With HSE06, we obtain for Nb substituting for V (site 2 of 2) in SrTa2V2O11 (Cm) (1 in 4) a calculated largest energy gap near the Fermi level of 4.345 eV and a calculated HOMO-LUMO gap of 4.345 eV.
Calculations on ordered Sc0.5In0.5N (P4mm) with PBEsol yield a calculated largest energy gap near the Fermi level of 0.333 eV and a calculated HOMO-LUMO gap of 0.333 eV.
Calculations on Sc3CAs (Cmcm) with r²SCAN yield an average DOS within approximately ±0.4 eV of the Fermi level of 0.664 states/eV per atom.
Calculations on Ta-site Ag in cubic perovskite potassium tantalate (x_Ag = 25%) with mTASK (remark: doubtful: the moment doesn't fit the electron count, so bands are partly filled on this k-mesh) yield a net magnetic moment of the simulation cell (spin only) of 0.907 μ_B and a maximum atom-resolved spin moment of 0.107 μ_B.
Calculations on Pt5PdYb2 (I4/mmm) with r²SCAN yield a calculated energy band gap of 0.00 eV.
Calculations on a (110)-oriented surface of Zn4AgLa5 (P4/mmm) (7.9 Å thin film) with r²SCAN yield a mean nearest-neighbour (NN) spacing of 3.160 Å, a slab thickness between the outermost nuclei of 5.280 Å and a shortest interatomic distance of 3.117 Å.
With PET-OMat-S (machine-learned potential), we obtain for a neutral As vacancy (site 2 of 3) in AlGaAsSb (P1) (36-atom simulation cell, with respect to the elemental phases) a formation enthalpy of 3.31 eV.
Calculations on a (11-20)-oriented surface of Zn2MgSrGe2 (P-3m1) (10.7 Å thin film) with PBEsol yield an average DOS within approximately ±0.2 eV of the Fermi level of 0.203 states/eV per atom.
With HISS, we obtain for the neutral Mg self-interstitial in SnGaMg14 (P-6m2) (32 atoms per supercell) an average DOS within approximately ±0.4 eV of the Fermi level of 0.332 states/eV per atom.
With r²SCAN+D3(BJ), we obtain for the (010) surface of YWB4 (Pbam) (5.8 Å film) an electron work function of 4.31 eV.
With PBEsol, we obtain for a neutral Mg vacancy in GaCo6MgC2 (Fm-3m) (40 atoms per supercell) an average DOS within approximately ±0.4 eV of the Fermi level of 0.919 states/eV per atom, a spin polarization around the Fermi energy of -19.93 %, a net magnetic moment of the simulation cell (spin only) of 6.189 μ_B and a maximum atom-resolved spin moment of 0.321 μ_B.
With HISS, we obtain for Al3Cu2 (P-3m1) a calculated energy band gap of 0.00 eV.